Computed values

Li2Au2TiS4 in I-42m
functional: HSE06
calculated E$_{gap}$: 1.82 eV

Be$_2$CdZn$_2$S$_5$ in R3m
functional: r²SCAN+SOC
E$_f$: -0.97 eV per atom